| Crystal | Symmetry | System | Method | Result |
|---|---|---|---|---|
| Cs₄AuCuAs₂ | #12 | at a pressure of 4 GPa | DD-r2SCANH | calculated smallest direct gap 1.774 eV |
| Ba₂Zn₄Bi₃P | #21 | -1.5% equibiaxial strain in (001) | r2SCAN+SOC | volume 26.0 Å³ per atom |
| CsRbHgTe | #119 | - | DD-r2SCANH | calculated band gap 3.07 eV |
| Zr₂TiAu | #123 | - | DFT-r2SCAN | density of states within about 0.2 eV of the Fermi level 0.859 states/eV per atom; mean Fermi velocity 2.625 10⁵ m/s; Drude plasma energy (mean over directions) 3.199 eV; Drude plasma energy (in the basal plane) 3.486 eV; Drude plasma energy (along c) 2.531 eV; resistivity times mean free path, ρλ (mean over directions) 16.69 10⁻¹⁶ Ω m² |